DFT results

(11-20) wurtzite InAs surface (space group P63mc), slab thickness = 4.3 Å
functional: GGA-PBEsol
ionisation energy: 5.32 eV
observed: InAs (F-43m): ionisation energy = 5.3 eV (photoemission threshold)

(11-20) Cd2SeTe surface (space group R3m), slab thickness = 6.7 Å
functional: GGA-PBEsol
ionisation energy: 5.42 eV

(010) Pb2ZrTiO6 surface (space group Amm2), slab thickness = 4.0 Å
functional: GGA-PBEsol
ionisation energy: 5.00 eV

WMoSe4 (space group Pmmn), nanosheet, number of layers: 1
functional: LDA
ionisation energy: 5.47 eV

beta-GaS (space group P63/mmc), sheet, 1 layer
functional: optB86b-vdW
ionisation energy: 6.44 eV
observed: GaS (P63/mmc): ionisation energy = 6.5 eV

(11-20) Al2PAs surface (space group R3m), slab thickness = 9.9 Å
functional: GGA-PBE
ionisation energy: 5.48 eV

Bi2Te2Se, sheet, under -1% of biaxial strain in its plane
functional: HSE
ionisation energy: 5.72 eV

(100) β-BaCu2S2 surface, slab thickness = 5.8 Å
functional: rev-vdW-DF2
ionisation energy: 3.71 eV